At the HSE06 level, tetragonal InLa$_4$Te$_2$S in #139 shows a calculated band gap of 0.0 eV. At the HSE12+SOC level, C3H3BrN2O3 in P21/m shows a calculated band gap of 4.5 eV. According to DD-RSH-CAM, rhombohedral Al$_3$GaMg$_2$O$_8$ in #160 has a calculated band gap of 7.5 eV. According to r²SCAN, tetragonal Pt$_9$MnHf$_2$ in #123 has a calculated band gap of 0.0 eV. According to PBEsol, hexagonal FeSi in #191 has a calculated band gap of 0.0 eV. Measurements on FeSi (cubic, P213) find a band gap of 0.06 eV (approximate, below 100 K; gap closes at higher temperature). According to HSE06+D3, Ti2Br3ClI2 in Pm (+4.5% shear strain between [001] and [010]) has a calculated band gap of 1.6 eV. At the PBEsol+DMFT level, trigonal PtTiTe$_4$ in #164 shows a calculated band gap of 0.0 eV. According to DD-PBE0, orthorhombic SnO$_2$ in #61 has a calculated band gap of 3.5 eV. In the lab, SnO2 (tetragonal, P42/mnm) shows a band gap of 3.6 eV. At the HSE06 level, tetragonal MoZr$_3$C$_4$ in #139 (at the lattice parameters of Ti$_3$MoC$_4$) shows a calculated band gap of 0.0 eV. According to evGW@r2SCAN, tetragonal Bi$_3$S$_3$O$_2$ in #139 (pressurized to 3 GPa) has a calculated band gap of 0.7 eV. At the LDA level, trigonal In$_4$NP$_2$Sb in #156 (P3m1 configuration, 30% heteroatomic pairs) shows a calculated band gap of 0.0 eV. According to HSE06, rhombohedral ZnPb$_4$SeTe$_4$ in #160 has a calculated band gap of 0.6 eV. At the PBEsol level, cubic Li$_6$PO$_5$F in #216 shows a calculated band gap of 5.3 eV. At the r2SCAN0 level, tetragonal SbGaO$_2$Se in #99 shows a calculated band gap of 2.5 eV. According to LAK, tetragonal Al$_4$IrRh$_3$ in #123 (pressurized to 2.5 GPa) has a calculated band gap of 0.0 eV. At the HSE06 level, rhombohedral RhMgF$_6$ in #148 shows a calculated band gap of 2.2 eV.